Computed values

transition-state theory on optB88-vdW//r2SCAN+rVV10 (no better than guessing on published processes) predicts that the initial uptake of MoOCl4 after the inhibitor ethanol (100 Pa; a full layer wherever it stays) on bare TiN(100) versus amorphous SiO₂ with 4.1 OH per nm² (precursor gas at 10 Pa) (remark: r2SCAN+rVV10 missed its lab check on sticking probabilities; first steps on ideal surfaces, not a film's selectivity; one patch of a glass that a learned potential made; the limits are for a further step that takes 1 s or no time; the slab has a lower form; this approach missed its lab check on selectivity; uptake on TiN(100) is rough) has a lower limit of the base-10 logarithm of the rate of uptake on TiN(100) relative to that on SiO₂ at 250 °C of -4.4 and an upper limit of the common logarithm of the ratio of the uptake rate on the (100) surface of TiN to that on SiO₂ at 250 °C of 1.1.